Computed values

Ni₈Sb₂P (space group C2/m, no. 12), on the lattice of Ni8As2P | PBEsol+DMFT | largest lasting moment of a d shell in the paramagnet 0.059 μB | largest instantaneous moment of a d shell 0.960 μB | mass enhancement of the quasiparticles 1.292